{"formula": "2H-gallium(II) sulfide", "xc": "AMSET without the carriers' screening of phonons (r2SCAN's bands fitted to HSE06's, with spin-orbit coupling)", "fraction of hole scattering due to polar phonons in the pure crystal at 600 K [%]": 85, "thermoelectric power factor (PF) anisotropy ratio, best/worst axis, with hole doping optimized for the best axis (AMSET, T = 600 K)": 4.7, "AMSET best-axis power factor S²σ at optimal hole doping at 600 K [μW/(cm K²)]": 14.6, "AMSET electrical conductivity at 600 K for a hole concentration of 10¹⁹ cm⁻³ [S/cm]": 27, "μh (p = 10¹⁹ cm⁻³, 600 K, AMSET) [cm² V⁻¹ s⁻¹]": 17}
{"formula": "hexagonal LiPt", "sg": "P-6m2, No. 187", "xc": "r2SCAN+rVV10", "bulk elastic modulus [GPa]": 130}
{"formula": "chalcopyrite BeSnAs2", "xc": "r2SCANh", "calculated bandgap [eV]": 1.4}
{"formula": "CuGa5Te8", "sg": "P-42m", "case": "temperature: 600, bands: hse06, carriers: holes, doping: 19", "xc": "strained cells' levels (r2SCAN, without spin-orbit coupling)", "DP constant for holes [eV]": 1.9}
{"formula": "rhombohedral HfSBr", "sg": "R3m, No. 160", "xc": "r2SCAN+rVV10", "minimum ħω_p over polarizations [eV]": 0.39, "second-largest principal plasma energy ħω_p as a fraction of the largest": 1, "α_sol (flat surface) [%]": 76, "daylight transmittance at a film thickness of 10 nm [%]": 67, "−ε1/ε2 at 633 nm": 0.00, "reflectivity R(λ = 633 nm) [%]": 25}
{"formula": "orthorhombic MnCoAl5", "sg": "Cmcm, No. 63", "case": "gap: HSE06, wavelength: 193, period: 100, width: 30, height: 150", "xc": "r2SCAN, with independent particles", "film RI at 193 nm": 1.17, "thin-film extinction coefficient (k) at λ = 193 nm": 2.65}
{"formula": "tetragonal MgGa2SnN4", "sg": "I-42m, No. 121", "case": "gap: HSE06, wavelength: 532, thickness: 500", "xc": "r2SCAN with independent particles and HSE06's gap", "difference in optical absorption threshold between polarizations [eV]": 0.04, "abs. coeff. (532 nm) [per μm]": 0.00, "theoretical maximum solar cell efficiency for a film 500 nm thick [%]": 13.1, "IPA optical dielectric constant": 5.22}
{"formula": "LiLuF4", "sg": "I41/a", "experiment": "band gap = 10.4 eV (scheelite, single crystal), density = 6.19 g/cm³ (scheelite, single crystal)", "xc": "PBE0", "calculated minimum direct energy gap [eV]": 10.79, "volumetric mass density [g/cm3]": 6.14, "energy relative to the most stable decomposition products [meV atom⁻¹]": -37}